SevenNet-l3i5 (machine-learned potential) gives Cs5AuO2Te in P4/mmm a formation energy of -1.04 eV per atom.